crystal  symmetry  case  theory  result
Ga<sub>3</sub>As<sub>2</sub>Sb  P3m1, No. 156  -  PBE  volume per atom 25.8 Å^3/atom
Sn<sub>2</sub>Cu<sub>3</sub>Ni<sub>3</sub>  R-3m, No. 166  4 GPa  PBE  lattice constant a 4.211 Å; c 20.88 Å; volumetric mass density 9.385 g/cm3; nearest-neighbor distance averaged over all atoms 2.567 Å; minimum first-shell distance around Sn 2.560 Å; longest Sn–neighbour distance in the first coordination sphere 3.023 Å